First-principles data

crystal; system; functional; remark; result
gaseous P(SiH3)3; name: tris(silyl)phosphine; ωB97M-V//ωB97X-D3(BJ); the ion is at best metastable; "Si 3p character of the excess-electron orbital in the relaxed anion 39 %; P 3p character of the excess-electron orbital in the relaxed anion 31 %; Si 3s character of the excess-electron orbital in the relaxed anion 14 %; H 1s character of the excess-electron orbital in the relaxed anion 10 %; r_rms of the extra electron's orbital in the relaxed anion 2.4 angstrom"
gaseous SiH2(SiMe3); name: dihydrido(trimethylsilyl)silicon; ωB97M-V//ωB97X-D3(BJ); -; "Si 3p character of the excess-electron orbital in the relaxed anion 75 %; Si 3s character of the excess-electron orbital in the relaxed anion 16 %; r_rms of the extra electron's orbital in the relaxed anion 1.9 angstrom"
gaseous SiH2Et; name: ethyldihydridosilicon; ωB97M-V//ωB97X-D3(BJ); -; "Si 3p character of the excess-electron orbital in the relaxed anion 71 %; Si 3s character of the excess-electron orbital in the relaxed anion 17 %; H 1s character of the excess-electron orbital in the relaxed anion 5 %; r_rms of the extra electron's orbital in the relaxed anion 1.9 angstrom"
gaseous Si5H12; name: neopentasilane; ωB97M-V//ωB97X-D3(BJ); -; "Si 3p character of the excess-electron orbital in the relaxed anion 53 %; Si 3s character of the excess-electron orbital in the relaxed anion 29 %; H 1s character of the excess-electron orbital in the relaxed anion 12 %; fraction of the relaxed anion's excess-electron orbital outside the occupied free-atom shells 7 %; r_rms of the extra electron's orbital in the relaxed anion 2.7 angstrom"
gaseous SiFBr; name: bromofluorosilylene; ωB97M-V//ωB97X-D3(BJ); -; "Si 3p character of the excess-electron orbital in the relaxed anion 86 %; Br 4p character of the excess-electron orbital in the relaxed anion 6 %; F 2p character of the excess-electron orbital in the relaxed anion 5 %; r_rms of the extra electron's orbital in the relaxed anion 2.0 angstrom"
gaseous SiF2(NEtMe); name: (ethylmethylamido)difluorosilicon; ωB97M-V//ωB97X-D3(BJ); -; "Si 3p character of the excess-electron orbital in the relaxed anion 39 %; Si 3s character of the excess-electron orbital in the relaxed anion 35 %; F 2p character of the excess-electron orbital in the relaxed anion 11 %; N 2p character of the excess-electron orbital in the relaxed anion 4 %; r_rms of the extra electron's orbital in the relaxed anion 1.7 angstrom"
gaseous SiH(NCO); name: hydrido(isocyanato)silicon; ωB97M-V//ωB97X-D3(BJ); -; "Si 3p character of the excess-electron orbital in the relaxed anion 91 %; r_rms of the extra electron's orbital in the relaxed anion 2.1 angstrom"
gaseous SiEt3; name: triethylsilicon; ωB97M-V//ωB97X-D3(BJ); -; "Si 3p character of the excess-electron orbital in the relaxed anion 60 %; Si 3s character of the excess-electron orbital in the relaxed anion 18 %; H 1s character of the excess-electron orbital in the relaxed anion 9 %; C 2p character of the excess-electron orbital in the relaxed anion 7 %; r_rms of the extra electron's orbital in the relaxed anion 2.0 angstrom"